Relaxed structures from a DFT study of F on O's site next to P on Si's site in ZrSiO4 (I41/amd)

They can include metastable forms and reference structures, such as a clean host or a free molecule. Learned potentials proposed many of the starting structures, and made any amorphous part.

A periodic cell (FO119PSi29Zr30, charge +2), relaxed in HSE06:
180
Lattice="-9.9233 3.3078 -8.9489 3.3078 9.9233 8.9489 9.9233 -3.3078 -8.9489" pbc="T T T"
O -0.019 1.22 -15.979
O 1.183 3.305 -14.51
O 1.202 0.006 -13.837
Zr 3.302 0.014 -13.425
Si -0.025 3.305 -13.431
O 3.309 2.1 -13.012
F -3.309 2.143 -12.744
O -0.005 4.517 -12.353
O -0.02 2.097 -12.344
Si 3.331 3.312 -11.938
P -3.31 3.462 -11.833
O 2.089 0.011 -11.514
O 4.52 0.009 -11.515
O 2.091 6.611 -11.512
O 2.113 3.309 -10.862
O 4.536 3.312 -10.857
O -4.501 3.36 -10.933
O -2.118 3.36 -10.934
Zr -6.708 3.315 -10.451
Zr 0.088 3.308 -10.454
Si 3.307 0.008 -10.443
Si 3.305 6.616 -10.436
O 6.61 -1.215 -10.04
O -0.014 1.222 -10.028
O 6.618 1.228 -10.043
O 0 5.391 -10.031
O 3.304 1.221 -9.364
O -3.309 1.257 -9.395
O -3.308 5.375 -9.376
O 3.311 5.399 -9.364
O 3.298 7.832 -9.362
Si -0.012 0.003 -8.953
Si 6.614 0.008 -8.996
Si -0.002 6.606 -8.954
Zr 3.334 3.312 -8.938
Zr 3.277 9.919 -8.93
Zr -3.31 3.31 -8.843
O -5.409 3.315 -8.562
O -1.21 3.296 -8.565
O -7.845 3.317 -8.537
O 1.226 3.294 -8.54
O 5.413 3.315 -8.524
O 1.207 0.001 -7.881
O 5.408 0.014 -7.902
O 7.82 0.01 -7.902
O -1.218 6.593 -7.88
O 1.211 6.598 -7.877
O 5.405 6.631 -7.879
Zr 3.28 0.001 -7.472
Si -6.62 3.323 -7.471
Si 0.002 3.284 -7.475
Si 6.627 3.336 -7.453
Zr 3.31 6.614 -7.457
Zr -3.309 6.635 -7.447
O -3.311 2.098 -7.031
O 3.335 2.083 -7.033
O -3.305 4.515 -7.027
O 3.319 4.517 -7.038
O 3.293 8.711 -7.035
O -0.003 2.075 -6.396
O 6.621 2.118 -6.364
O -6.615 4.534 -6.394
O -0.006 4.497 -6.401
O 6.622 4.547 -6.375
O -0.007 8.695 -6.376
O 6.61 -2.086 -6.287
Zr 6.614 0.053 -6.123
Si 3.321 3.303 -5.963
Zr -6.615 6.622 -5.967
Zr 0.003 6.56 -5.994
Zr 6.614 6.653 -5.977
Si 3.293 9.925 -5.96
Si -3.308 3.306 -5.941
O 2.12 0.001 -5.561
O -4.518 6.624 -5.552
O -2.087 6.616 -5.554
O 2.089 6.606 -5.551
O 4.524 6.621 -5.551
O 4.588 -0.019 -5.516
O 8.64 -0.022 -5.516
O -4.528 3.31 -4.886
O -2.088 3.299 -4.886
O 2.102 3.299 -4.894
O 4.54 3.304 -4.887
O 8.696 3.301 -4.89
O -2.078 9.928 -4.887
O 2.072 9.921 -4.885
Si 3.329 0.001 -4.482
Zr 0.006 3.279 -4.477
Zr 6.618 3.409 -4.459
Si -3.302 6.618 -4.478
Si 3.307 6.613 -4.478
Zr -0.004 9.738 -4.461
O -0.008 1.201 -4.059
O 0.003 5.36 -4.065
O -6.611 7.834 -4.06
O 0.001 7.766 -4.06
O 6.616 7.848 -4.059
O 6.614 1.152 -4
O 6.618 5.426 -4.048
O -3.313 1.211 -3.4
O 3.311 1.213 -3.402
O -3.303 5.404 -3.408
O 3.316 5.398 -3.404
O 9.911 5.397 -3.397
O -3.294 7.835 -3.403
O 3.297 7.829 -3.404
Zr -3.308 3.308 -2.993
Zr 3.302 3.315 -2.983
Zr 9.933 3.313 -2.984
Si 0.004 6.55 -2.973
Si 6.616 6.647 -2.973
Zr -3.323 9.922 -2.982
Zr 3.316 9.913 -2.981
O -1.214 3.296 -2.564
O 1.218 3.29 -2.566
O 5.411 3.3 -2.568
O 7.824 3.299 -2.568
O -5.402 9.929 -2.561
O -1.204 9.924 -2.584
O 1.199 9.923 -2.583
O 1.191 -0.004 -1.91
O -1.21 6.596 -1.908
O 1.219 6.593 -1.91
O 5.399 6.629 -1.906
O 7.828 6.626 -1.897
Si 0.001 3.298 -1.493
Si 6.618 3.308 -1.479
Zr -3.299 6.626 -1.498
Zr 3.312 6.614 -1.49
Zr 9.912 6.614 -1.481
Si -0.003 9.934 -1.487
O 3.311 2.087 -1.077
O 3.315 4.518 -1.078
O 9.917 4.522 -1.066
O -3.3 8.722 -1.077
O 3.298 8.713 -1.08
O -3.3 11.155 -1.081
O 0.001 2.088 -0.411
O 0.006 4.515 -0.417
O 6.621 4.518 -0.407
O -0.002 8.722 -0.414
O 6.611 8.718 -0.414
Si 3.315 3.306 -0.003
Zr 0.006 6.61 0.003
Zr 6.613 6.625 0.009
Si -3.304 9.938 -0.004
O -2.085 6.624 0.424
O 2.092 6.615 0.418
O 4.524 6.618 0.419
O 8.703 6.65 0.452
O 11.123 6.65 0.453
O 2.098 3.308 1.07
O 4.529 3.304 1.072
O -2.087 9.944 1.068
O 2.083 9.927 1.071
Zr 0.024 3.302 1.478
Si 3.308 6.615 1.491
Si 9.912 6.642 1.533
Zr -0.002 9.904 1.502
O -0.017 5.388 1.914
O 6.62 5.409 1.915
O -0.003 7.822 1.91
O 6.622 7.842 1.917
O 3.306 5.4 2.565
O 3.309 7.83 2.566
O -3.305 12.034 2.554
Si -0.007 6.606 2.986
Si 6.622 6.625 2.989
Zr 3.304 9.912 2.984
O -1.218 9.922 3.398
O 1.21 9.915 3.4
O 1.207 6.61 4.059
O 5.409 6.623 4.064
Zr 3.306 6.614 4.472
Si -0.005 9.92 4.477
O 3.299 8.701 4.894
O 6.631 8.717 5.552
Si 3.278 9.913 5.966
O 2.076 9.917 7.052

A periodic cell (FO119PSi29Zr30), relaxed in HSE06:
180
Lattice="-9.9233 3.3078 -8.9489 3.3078 9.9233 8.9489 9.9233 -3.3078 -8.9489" pbc="T T T"
O -0.004 1.215 -15.989
Si -0.001 0.001 -14.917
O 1.199 3.31 -14.487
O 1.209 0.012 -13.838
Zr 3.3 0.01 -13.408
Si -0.021 3.312 -13.416
F -3.308 1.997 -13.115
O 3.297 2.097 -12.997
O -0.017 2.105 -12.333
O -0.021 4.534 -12.35
Zr -0.008 0.007 -11.931
Si 3.302 3.313 -11.927
O 2.084 0.001 -11.508
O 4.516 -0.002 -11.5
O 2.098 6.612 -11.514
O 2.083 3.317 -10.855
O 4.516 3.305 -10.852
O -4.482 3.438 -10.866
O -2.134 3.439 -10.865
Si 3.299 -0.02 -10.43
Zr -6.616 3.322 -10.443
Zr 0.001 3.318 -10.442
Si 3.313 6.614 -10.441
O 6.613 -1.221 -10.013
O -0.015 1.225 -10.019
O 6.615 1.213 -10.014
O -0.031 5.405 -10.021
O -3.308 1.233 -9.362
O 3.298 1.201 -9.361
O 3.317 5.397 -9.369
O 3.315 7.83 -9.368
O -3.31 5.399 -9.174
Zr 9.922 -3.307 -8.948
Si -0.003 0.004 -8.949
Si 6.614 -0.003 -8.942
Zr 3.308 3.298 -8.946
Si 0.001 6.62 -8.946
Zr -3.308 3.28 -8.83
O -7.828 3.324 -8.535
O -5.402 3.293 -8.521
O -1.214 3.283 -8.521
O 1.212 3.312 -8.534
O 5.402 3.297 -8.529
O 1.212 0 -7.875
O 5.401 0 -7.869
O 7.828 0 -7.868
O -1.197 6.626 -7.854
O 1.224 6.599 -7.881
O 5.406 6.626 -7.88
Zr 3.307 -0.025 -7.463
Si -6.623 3.318 -7.452
Si 0.007 3.297 -7.451
Si 6.617 3.293 -7.457
Zr -3.312 6.622 -7.451
Zr 3.308 6.613 -7.463
O -3.309 2.074 -6.998
O 3.303 2.084 -7.042
O -3.308 4.498 -6.969
O 3.305 4.518 -7.047
O 3.314 8.71 -7.042
O 6.605 -2.107 -6.417
O 0.01 2.084 -6.378
O 6.617 2.09 -6.368
O -6.613 4.529 -6.377
O -0.005 4.511 -6.379
O 6.616 4.528 -6.399
O 0.005 8.696 -6.39
Zr 0.011 -0.004 -5.963
Zr 6.613 -0.029 -5.965
Si 3.305 3.302 -5.973
Zr -6.622 6.622 -5.962
Zr -0.004 6.598 -5.971
Zr 6.615 6.642 -5.978
Si -3.308 3.285 -5.912
O 2.09 6.622 -5.556
O 4.52 6.621 -5.554
O 2.108 -0.004 -5.541
O 4.54 -0.016 -5.543
O 8.69 -0.013 -5.541
O -4.533 6.619 -5.531
O -2.091 6.616 -5.532
O -4.53 3.285 -4.856
O -2.088 3.28 -4.856
O 2.096 3.309 -4.893
O 4.529 3.315 -4.913
O 8.705 3.318 -4.913
O -2.094 9.91 -4.904
O 2.087 9.921 -4.9
Si 3.328 0.003 -4.469
Zr 0.007 3.299 -4.461
Zr 6.616 3.396 -4.504
Si -3.311 6.613 -4.467
Si 3.303 6.628 -4.481
Zr -0.003 9.877 -4.498
O 0.009 1.211 -4.055
O 6.615 1.165 -4.07
O 0.002 5.389 -4.051
O 6.613 5.442 -4.104
O -6.62 7.835 -4.051
O 0 7.815 -4.058
O 6.61 7.848 -4.053
O -3.307 1.214 -3.396
O 3.329 1.225 -3.401
O -3.311 5.397 -3.392
O 3.288 5.416 -3.406
O 9.946 5.408 -3.404
O -3.309 7.828 -3.391
O 3.305 7.842 -3.406
Si 0.008 -0.002 -2.981
Zr -3.311 3.303 -2.958
Zr 3.318 3.333 -2.987
Zr 9.917 3.329 -2.987
Si -0.002 6.604 -2.981
Si 6.613 6.624 -2.991
Zr -3.303 9.926 -2.988
O -1.214 3.305 -2.551
O 1.216 3.302 -2.56
O 5.368 3.458 -2.594
O 7.863 3.456 -2.595
O -5.393 9.927 -2.564
O -1.213 9.939 -2.581
O 1.21 9.939 -2.579
P 6.615 1.007 -2.516
O 1.227 0.008 -1.909
O -1.217 6.611 -1.909
O 1.211 6.619 -1.907
O 5.396 6.603 -1.923
O 7.831 6.602 -1.925
Si 6.615 3.124 -1.546
Si 0.004 3.308 -1.484
Zr -3.31 6.616 -1.489
Zr 3.306 6.619 -1.493
Zr 9.925 6.607 -1.498
Si -0.002 9.952 -1.502
O 3.337 2.105 -1.069
O 3.274 4.537 -1.065
O 9.954 4.526 -1.07
O -3.302 8.714 -1.073
O 3.303 8.715 -1.076
O -3.291 11.15 -1.075
O 6.614 4.434 -0.451
O 0.001 2.093 -0.411
O 0.002 4.526 -0.414
O -0.005 8.726 -0.431
O 6.61 8.681 -0.419
Si 3.303 3.321 0.007
Zr 6.613 6.53 -0.031
Zr 0.002 6.62 -0.007
Si -3.301 9.932 -0.004
O -2.091 6.61 0.419
O 2.09 6.63 0.419
O 4.521 6.603 0.41
O 8.705 6.581 0.4
O 11.14 6.605 0.41
O 2.081 3.301 1.076
O 4.501 3.329 1.098
O -2.088 9.935 1.073
O 2.09 9.925 1.074
Zr -0.002 3.308 1.496
Si 3.309 6.617 1.489
Si 9.918 6.596 1.473
Zr 0.005 9.905 1.491
O 0.003 5.399 1.907
O 6.61 5.399 1.895
O 0.004 7.829 1.899
O 6.617 7.823 1.901
O 3.298 5.406 2.568
O 3.317 7.833 2.563
O -3.317 12.027 2.569
Si 0.005 6.615 2.976
Si 6.612 6.614 2.972
O -1.211 9.921 3.401
O 1.222 9.921 3.4
O 1.216 6.623 4.053
O 5.403 6.614 4.054
Zr 3.308 6.616 4.476
Si 0.007 9.929 4.472
O 3.317 8.706 4.896
O 6.631 8.718 5.561
O 2.103 9.925 7.042

A periodic cell (FO119PSi29Zr30, charge +2), relaxed in DD-r2SCAN (25.7% exact exchange):
180
Lattice="-9.8774 3.2925 -8.9279 3.2925 9.8774 8.9279 9.8774 -3.2925 -8.9279" pbc="T T T"
O -0.019 1.217 -15.936
O 1.179 3.291 -14.47
O 1.197 0.006 -13.809
Zr 3.287 0.014 -13.393
Si -0.024 3.29 -13.398
O 3.293 2.09 -12.975
F -3.295 2.132 -12.721
O -0.019 2.087 -12.319
O -0.007 4.498 -12.327
Si 3.315 3.298 -11.909
P -3.295 3.441 -11.809
O 2.078 0.012 -11.481
O 4.5 0.009 -11.482
O 2.079 6.581 -11.479
O -4.481 3.337 -10.917
O -2.108 3.338 -10.917
O 2.101 3.295 -10.84
O 4.515 3.298 -10.836
Si 3.292 0.009 -10.417
Zr -6.674 3.3 -10.425
Zr 0.084 3.293 -10.427
Si 3.289 6.586 -10.411
O 6.579 -1.209 -10.009
O -0.015 1.218 -9.998
O 6.587 1.224 -10.012
O -0.002 5.366 -10.001
O -3.295 1.254 -9.377
O -3.293 5.347 -9.362
O 3.289 1.217 -9.347
O 3.295 5.374 -9.346
O 3.283 7.798 -9.344
Si 6.583 0.009 -8.971
Si -0.013 0.004 -8.931
Zr 3.318 3.297 -8.916
Si -0.003 6.577 -8.931
Zr 3.262 9.874 -8.909
Zr -3.295 3.295 -8.823
O -7.809 3.302 -8.512
O -5.383 3.3 -8.537
O -1.205 3.282 -8.54
O 1.22 3.279 -8.515
O 5.387 3.3 -8.498
O 1.202 0.001 -7.867
O 5.381 0.014 -7.885
O 7.785 0.01 -7.886
O -1.215 6.564 -7.866
O 1.206 6.57 -7.863
O 5.378 6.601 -7.865
Zr 3.265 0.001 -7.453
Si -6.59 3.308 -7.452
Si 0.001 3.27 -7.457
Si 6.596 3.321 -7.434
Zr -3.294 6.604 -7.429
Zr 3.294 6.584 -7.439
O -3.296 2.088 -7.008
O 3.319 2.073 -7.01
O -3.291 4.497 -7.005
O 3.302 4.498 -7.015
O 3.277 8.671 -7.012
O -0.004 2.066 -6.386
O 6.59 2.109 -6.352
O -6.584 4.515 -6.384
O -0.007 4.479 -6.39
O 6.591 4.527 -6.363
O -0.008 8.656 -6.364
O 6.579 -2.075 -6.277
Zr 6.583 0.052 -6.103
Zr 0.002 6.533 -5.978
Zr -6.586 6.592 -5.952
Zr 6.583 6.622 -5.961
Si -3.293 3.292 -5.927
Si 3.304 3.288 -5.948
Si 3.278 9.88 -5.945
O 2.109 0.003 -5.541
O 4.568 -0.02 -5.494
O 8.598 -0.024 -5.494
O -4.499 6.593 -5.533
O -2.077 6.587 -5.534
O 2.077 6.577 -5.531
O 4.504 6.591 -5.531
O -4.508 3.296 -4.879
O -2.078 3.285 -4.879
O 2.09 3.285 -4.887
O 4.519 3.288 -4.881
O 8.654 3.285 -4.883
O -2.069 9.885 -4.88
O 2.061 9.879 -4.878
Si 3.312 0.001 -4.47
Zr 0.005 3.266 -4.466
Si -3.288 6.588 -4.466
Si 3.291 6.584 -4.467
Zr 6.587 3.389 -4.449
Zr -0.004 9.703 -4.45
O 6.583 1.147 -3.987
O -0.008 1.197 -4.044
O 0.002 5.337 -4.05
O 6.587 5.4 -4.033
O 0 7.736 -4.044
O -6.581 7.799 -4.044
O 6.585 7.813 -4.043
O -3.298 1.208 -3.396
O 3.296 1.209 -3.397
O -3.288 5.379 -3.404
O 3.301 5.373 -3.4
O 9.865 5.372 -3.393
O -3.278 7.801 -3.399
O 3.281 7.795 -3.4
Zr -3.293 3.294 -2.984
Zr 3.286 3.3 -2.975
Zr 9.886 3.298 -2.976
Si 0.004 6.523 -2.966
Si 6.585 6.616 -2.965
Zr -3.308 9.877 -2.974
Zr 3.3 9.869 -2.973
O -1.21 3.282 -2.552
O 1.213 3.277 -2.554
O 5.384 3.282 -2.557
O 7.788 3.281 -2.557
O -1.2 9.886 -2.572
O 1.194 9.885 -2.572
O -5.377 9.884 -2.549
O 1.186 -0.003 -1.909
O -1.206 6.568 -1.908
O 1.214 6.564 -1.91
O 5.373 6.599 -1.906
O 7.792 6.595 -1.896
Si 0 3.284 -1.489
Si 6.586 3.292 -1.476
Zr -3.285 6.596 -1.493
Zr 3.295 6.584 -1.486
Zr 9.866 6.585 -1.477
Si -0.003 9.89 -1.483
O 3.297 2.077 -1.068
O 3.3 4.499 -1.07
O 9.87 4.503 -1.058
O -3.284 8.681 -1.068
O 3.281 8.673 -1.071
O -3.284 11.105 -1.072
O 0.001 2.078 -0.415
O 0.005 4.496 -0.421
O 6.589 4.497 -0.411
O -0.002 8.683 -0.419
O 6.58 8.677 -0.418
Si 3.3 3.291 -0.002
Zr 0.005 6.581 0.003
Zr 6.581 6.594 0.009
Si -3.289 9.893 -0.003
O -2.075 6.594 0.429
O 2.08 6.584 0.423
O 4.504 6.588 0.424
O 8.661 6.62 0.457
O 11.072 6.62 0.458
O 2.087 3.293 1.063
O 4.509 3.289 1.065
O -2.076 9.899 1.062
O 2.072 9.882 1.065
Zr 0.023 3.288 1.475
Si 3.292 6.585 1.489
Si 9.865 6.612 1.529
Zr -0.002 9.86 1.5
O -0.018 5.362 1.916
O 6.589 5.384 1.917
O -0.004 7.787 1.912
O 6.59 7.808 1.918
O -3.29 11.978 2.543
O 3.291 5.375 2.555
O 3.293 7.795 2.556
Si -0.007 6.576 2.979
Si 6.59 6.595 2.982
Zr 3.289 9.867 2.978
O -1.214 9.877 3.396
O 1.205 9.87 3.398
O 1.202 6.58 4.045
O 5.382 6.593 4.05
Zr 3.29 6.584 4.463
Si -0.005 9.875 4.468
O 3.283 8.661 4.888
O 6.599 8.676 5.536
Si 3.263 9.869 5.953
O 2.065 9.872 7.031

A periodic cell (FO119PSi29Zr30), relaxed in DD-r2SCAN (25.7% exact exchange):
180
Lattice="-9.8774 3.2925 -8.9279 3.2925 9.8774 8.9279 9.8774 -3.2925 -8.9279" pbc="T T T"
O -0.004 1.213 -15.949
Si -0.001 0.003 -14.884
O 1.195 3.298 -14.45
O 1.204 0.014 -13.812
Zr 3.285 0.012 -13.379
Si -0.021 3.299 -13.387
F -3.293 1.995 -13.08
O 3.281 2.088 -12.964
O -0.015 2.096 -12.312
O -0.022 4.517 -12.328
Zr -0.007 0.009 -11.905
Si 3.286 3.3 -11.901
O 2.073 0.003 -11.477
O 4.496 0 -11.47
O 2.087 6.583 -11.483
O -4.463 3.421 -10.852
O -2.124 3.422 -10.851
O 2.072 3.304 -10.837
O 4.496 3.291 -10.834
Si 3.283 -0.019 -10.407
Zr -6.586 3.308 -10.422
Zr 0 3.304 -10.42
Si 3.297 6.585 -10.419
O 6.583 -1.213 -9.986
O -0.015 1.222 -9.992
O 6.584 1.211 -9.987
O -0.034 5.381 -9.994
O 3.301 5.373 -9.354
O 3.299 7.797 -9.353
O -3.293 1.231 -9.346
O 3.283 1.198 -9.346
O -3.295 5.374 -9.159
Si -0.004 0.006 -8.93
Si 6.583 -0.001 -8.923
Zr 3.293 3.285 -8.927
Si 0 6.592 -8.927
Zr -3.293 3.267 -8.811
O -7.793 3.311 -8.512
O -5.377 3.281 -8.499
O -1.21 3.271 -8.498
O 1.207 3.299 -8.512
O 5.375 3.285 -8.506
O 1.207 0.003 -7.864
O 5.374 0.002 -7.858
O 7.793 0.002 -7.857
O 1.219 6.57 -7.87
O 5.379 6.598 -7.869
O -1.194 6.599 -7.843
Zr 3.291 -0.023 -7.447
Si -6.593 3.305 -7.437
Si 0.006 3.285 -7.436
Si 6.587 3.281 -7.441
Zr -3.297 6.592 -7.436
Zr 3.292 6.585 -7.447
O -3.294 2.067 -6.979
O 3.288 2.075 -7.022
O 3.289 4.5 -7.027
O 3.298 8.67 -7.022
O -3.293 4.481 -6.949
O 6.574 -2.093 -6.405
O 0.009 2.076 -6.371
O 6.587 2.082 -6.36
O -6.582 4.511 -6.369
O -0.006 4.494 -6.371
O 6.586 4.511 -6.391
O 0.005 8.658 -6.381
Zr 0.011 -0.002 -5.951
Zr 6.582 -0.025 -5.951
Si 3.29 3.289 -5.961
Zr -0.004 6.57 -5.959
Zr 6.585 6.613 -5.966
Si -3.293 3.273 -5.9
Zr -6.591 6.594 -5.95
O 2.096 -0.001 -5.525
O 4.519 -0.014 -5.527
O 8.649 -0.011 -5.525
O -4.513 6.591 -5.514
O -2.08 6.588 -5.516
O 2.079 6.594 -5.54
O 4.5 6.593 -5.538
O -4.51 3.272 -4.852
O -2.077 3.267 -4.852
O 2.085 3.296 -4.889
O 4.509 3.301 -4.908
O 8.663 3.304 -4.909
O -2.083 9.867 -4.899
O 2.077 9.879 -4.895
Si 3.312 0.005 -4.461
Zr 0.006 3.286 -4.453
Zr 6.585 3.382 -4.494
Si -3.296 6.584 -4.458
Si 3.287 6.599 -4.473
Zr -0.003 9.836 -4.488
O 6.584 1.161 -4.063
O 6.582 5.419 -4.092
O 0.008 1.208 -4.042
O 0.002 5.365 -4.039
O -6.589 7.802 -4.038
O 0 7.783 -4.045
O 6.579 7.815 -4.04
O -3.291 1.212 -3.395
O 3.314 1.223 -3.4
O -3.296 5.373 -3.391
O 3.271 5.392 -3.406
O 9.9 5.385 -3.403
O -3.294 7.796 -3.391
O 3.289 7.809 -3.406
Si 0.008 0.001 -2.976
Zr -3.296 3.291 -2.953
Zr 3.301 3.32 -2.982
Zr 9.872 3.316 -2.982
Si -0.002 6.576 -2.976
Si 6.583 6.595 -2.986
Zr -3.289 9.882 -2.983
O 1.211 3.288 -2.551
O 5.343 3.447 -2.585
O 7.827 3.444 -2.586
O -5.368 9.883 -2.555
O -1.209 9.897 -2.572
O 1.205 9.897 -2.57
P 6.584 0.997 -2.518
O -1.21 3.292 -2.542
O 1.222 0.01 -1.912
O -1.213 6.583 -1.912
O 1.207 6.591 -1.91
O 5.37 6.575 -1.926
O 7.796 6.574 -1.928
Si 6.584 3.109 -1.545
Si 0.003 3.295 -1.483
Zr -3.295 6.588 -1.488
Zr 3.29 6.591 -1.492
Zr 9.879 6.58 -1.496
Si -0.003 9.909 -1.501
O 3.324 2.096 -1.064
O 3.257 4.518 -1.06
O 9.909 4.509 -1.064
O -3.287 8.675 -1.067
O 3.287 8.676 -1.071
O -3.276 11.102 -1.069
O 6.583 4.416 -0.458
O 0.001 2.085 -0.417
O 0.002 4.508 -0.421
O 6.579 8.64 -0.426
O -0.005 8.687 -0.438
Zr -0.002 0.003 -0.001
Si 3.288 3.308 0.005
Zr 6.582 6.501 -0.033
Zr 0.002 6.592 -0.009
Si -3.286 9.888 -0.006
O -2.081 6.582 0.421
O 2.079 6.603 0.421
O 4.5 6.575 0.412
O 8.664 6.554 0.403
O 11.089 6.578 0.414
O 2.071 3.287 1.066
O 4.481 3.316 1.088
O -2.078 9.891 1.063
O 2.079 9.882 1.064
Zr -0.002 3.294 1.49
Si 3.294 6.589 1.483
Si 9.872 6.569 1.47
Zr 0.004 9.862 1.486
O 0.003 5.375 1.906
O 6.579 5.375 1.895
O 0.003 7.796 1.898
O 6.586 7.79 1.9
O 3.302 7.8 2.549
O 3.282 5.383 2.554
O -3.302 11.973 2.556
Si 0.005 6.586 2.968
Si 6.581 6.585 2.963
O -1.206 9.878 3.396
O 1.217 9.878 3.395
O 1.211 6.595 4.036
O 5.376 6.585 4.038
Zr 3.292 6.588 4.463
Si 0.007 9.886 4.46
O 3.301 8.667 4.888
O 6.598 8.679 5.54
O 2.092 9.882 7.019

A periodic cell (FO119PSi29Zr30, charge +2), relaxed in r2SCAN:
180
Lattice="-9.9343 3.3114 -8.9818 3.3114 9.9343 8.9818 9.9343 -3.3114 -8.9818" pbc="T T T"
O -0.019 1.225 -16.033
O 1.188 3.311 -14.558
O 1.205 0.006 -13.892
Zr 3.306 0.015 -13.474
Si -0.023 3.309 -13.479
O 3.312 2.101 -13.054
F -3.313 2.143 -12.808
O -0.017 2.098 -12.393
O -0.005 4.525 -12.401
Si 3.335 3.317 -11.981
P -3.314 3.464 -11.879
O 2.09 0.012 -11.551
O 4.527 0.009 -11.552
O 2.091 6.619 -11.549
O -4.509 3.354 -10.98
O -2.118 3.355 -10.981
O 2.113 3.314 -10.905
O 4.542 3.317 -10.9
Si 3.311 0.009 -10.48
Zr -6.714 3.319 -10.489
Zr 0.086 3.312 -10.491
Si 3.308 6.624 -10.474
O 6.617 -1.217 -10.07
O -0.015 1.226 -10.06
O 6.625 1.232 -10.073
O -0.002 5.396 -10.062
O 3.308 1.225 -9.403
O -3.314 1.26 -9.432
O -3.313 5.378 -9.417
O 3.314 5.404 -9.402
O 3.301 7.844 -9.4
Si -0.013 0.004 -8.985
Si 6.621 0.009 -9.025
Zr 3.338 3.316 -8.97
Si -0.003 6.614 -8.985
Zr 3.28 9.931 -8.962
Zr -3.314 3.313 -8.877
O -7.856 3.321 -8.563
O -5.413 3.319 -8.588
O -1.213 3.301 -8.591
O 1.229 3.298 -8.566
O 5.417 3.319 -8.549
O 1.21 0.002 -7.914
O 5.411 0.014 -7.932
O 7.831 0.009 -7.932
O -1.222 6.602 -7.913
O 1.214 6.607 -7.91
O 5.408 6.639 -7.912
Zr 3.285 0.001 -7.498
Si -6.628 3.327 -7.498
Si 0.001 3.289 -7.502
Si 6.634 3.339 -7.479
Zr -3.313 6.642 -7.474
Zr 3.313 6.622 -7.483
O -3.315 2.099 -7.051
O 3.338 2.085 -7.053
O 3.322 4.525 -7.058
O 3.296 8.72 -7.054
O -3.31 4.524 -7.048
O -0.004 2.077 -6.423
O 6.628 2.119 -6.391
O -6.622 4.541 -6.422
O -0.007 4.506 -6.428
O 6.629 4.554 -6.402
O -0.008 8.704 -6.402
O 6.617 -2.087 -6.317
Zr 6.621 0.05 -6.137
Si -3.312 3.311 -5.963
Si 3.323 3.307 -5.984
Zr -6.623 6.63 -5.988
Zr 0.002 6.571 -6.014
Zr 6.621 6.66 -5.998
Si 3.297 9.937 -5.981
O 2.119 0.003 -5.575
O -4.526 6.631 -5.567
O -2.087 6.624 -5.568
O 2.088 6.615 -5.565
O 4.531 6.629 -5.565
O 4.593 -0.02 -5.529
O 8.649 -0.023 -5.529
O -4.535 3.315 -4.908
O -2.089 3.304 -4.908
O 2.101 3.304 -4.916
O 4.546 3.307 -4.909
O 8.703 3.304 -4.911
O -2.08 9.943 -4.909
O 2.072 9.937 -4.906
Si 3.33 0.002 -4.497
Zr 0.005 3.285 -4.493
Zr 6.625 3.41 -4.475
Si -3.306 6.626 -4.493
Si 3.31 6.622 -4.494
Zr -0.004 9.759 -4.475
O -0.008 1.206 -4.068
O 0.002 5.368 -4.075
O 6.625 5.431 -4.058
O -6.619 7.845 -4.069
O 0 7.782 -4.069
O 6.623 7.859 -4.069
O 6.621 1.157 -4.013
O -3.317 1.216 -3.416
O 3.314 1.217 -3.417
O -3.307 5.409 -3.423
O 3.32 5.403 -3.42
O 9.921 5.402 -3.413
O -3.297 7.847 -3.419
O 3.3 7.841 -3.42
Zr -3.312 3.313 -3.001
Zr 3.305 3.32 -2.993
Zr 9.943 3.318 -2.994
Si 0.004 6.561 -2.983
Si 6.622 6.655 -2.983
Zr -3.327 9.934 -2.992
Zr 3.32 9.926 -2.991
O -1.218 3.301 -2.568
O 1.22 3.296 -2.569
O 5.414 3.303 -2.572
O 7.834 3.301 -2.572
O -5.407 9.941 -2.565
O -1.208 9.942 -2.588
O 1.202 9.94 -2.587
O 1.193 -0.003 -1.92
O -1.214 6.606 -1.919
O 1.222 6.603 -1.921
O 5.403 6.637 -1.918
O 7.837 6.633 -1.908
Si 0 3.303 -1.497
Si 6.624 3.311 -1.485
Zr -3.303 6.634 -1.502
Zr 3.314 6.622 -1.495
Zr 9.922 6.623 -1.486
Si -0.003 9.947 -1.491
O 3.316 2.088 -1.076
O 3.318 4.526 -1.077
O 9.927 4.53 -1.065
O -3.304 8.73 -1.075
O 3.301 8.722 -1.078
O -3.303 11.17 -1.079
O 0 2.089 -0.417
O 0.005 4.523 -0.422
O 6.627 4.525 -0.413
O -0.002 8.731 -0.421
O 6.618 8.726 -0.42
Si 3.319 3.31 -0.002
Zr 0.005 6.619 0.003
Zr 6.619 6.632 0.009
Si -3.308 9.95 -0.003
O -2.086 6.632 0.431
O 2.092 6.623 0.425
O 4.531 6.626 0.426
O 8.709 6.657 0.458
O 11.136 6.657 0.459
O 2.098 3.312 1.07
O 4.535 3.308 1.072
O 2.083 9.938 1.072
O -2.088 9.955 1.069
Zr 0.023 3.307 1.485
Si 3.311 6.623 1.497
Si 9.922 6.648 1.538
Zr -0.002 9.917 1.508
O -0.017 5.393 1.927
O 6.627 5.414 1.928
O -0.004 7.833 1.923
O 6.628 7.853 1.929
O 3.309 5.405 2.571
O 3.313 7.841 2.571
O -3.309 12.046 2.559
Si -0.007 6.614 2.997
Si 6.628 6.633 3.001
Zr 3.308 9.924 2.996
O -1.222 9.934 3.416
O 1.213 9.927 3.418
O 1.21 6.619 4.07
O 5.412 6.631 4.075
Zr 3.309 6.622 4.49
Si -0.006 9.932 4.495
O 3.302 8.71 4.917
O 6.635 8.725 5.57
Si 3.281 9.926 5.988
O 2.075 9.929 7.074
